Simulation summary

Formula & System & Method & Formation energy [eV per atom] & measured \\
\hline
NiAs-type VS & without spin polarization & r2SCAN meta-GGA & -1.01 & VS (B8, P63/mmc): formation enthalpy = -188 kJ/mol (298 K) \\